First-principles data

According to DFT (PBE), VFe5Si2 in P4/mmm has a V/N of 11.0 Å^3/atom. At the r2SCAN meta-GGA level, Os3Te8 in R-3 shows a B_0 of 76 GPa.